Simulation summary

At the DFT (r2SCAN) level, FeRh8 [I4/mmm] shows an absorption cross section per particle volume (C_abs/V) for a small sphere immersed in water, 400 to 700 nm of 6.5 μm²/μm³ and an absorption cross section per particle volume (C_abs/V) for a small sphere immersed in water, 700 to 1350 nm of 1.5 μm²/μm³.
According to DFT (r2SCAN), Nb2RuZn3 [P63/mmc] has an absorption cross section per particle volume (C_abs/V) for a small sphere immersed in water, 400 to 700 nm of 11 μm²/μm³ and an absorption cross section per particle volume (C_abs/V) for a small sphere immersed in water, 700 to 1350 nm of 3.7 μm²/μm³.
At the DFT (r2SCAN) level, LaYPdCu [Amm2] shows an absorption cross section per particle volume (C_abs/V) for a small sphere immersed in water, 400 to 700 nm of 23 μm²/μm³ and an absorption cross section per particle volume (C_abs/V) for a small sphere immersed in water, 700 to 1350 nm of 7.1 μm²/μm³.
At the DFT (r2SCAN) level, Ta5NbC4 [C2/m] shows an absorption cross section per particle volume (C_abs/V) for a small sphere immersed in water, 400 to 700 nm of 12 μm²/μm³ and an absorption cross section per particle volume (C_abs/V) for a small sphere immersed in water, 700 to 1350 nm of 4.4 μm²/μm³.